* tetragonal ZrSi$_{5}$N$_{8}$ (space group I$\bar{4}$, #82): TASK theoretical band gap 4.60 eV
* SnTiCl6 (space group Fm-3m): rSCAN energy of formation -1.45 eV per atom